Computed values

β-Si3N4(0001) with 6.0 OH and 6.0 NH per nm², reaction O-H* + MoCl5 → O-MoCl4* + HCl at a full inhibitor layer of (dimethylamino)trimethylsilane (bound by SiMe3(NMe2) + H* → SiC3H9* + C2H7N; 2.0 per nm²), less one molecule per cell,, 1.50 nm² cell; r2SCAN+rVV10 (remark: not checked against measurements; the slab has a lower form); reaction energy with the products still adsorbed, referenced to the separated reactants -0.85 eV; reaction energy from the separated reactants to the separated products -0.63 eV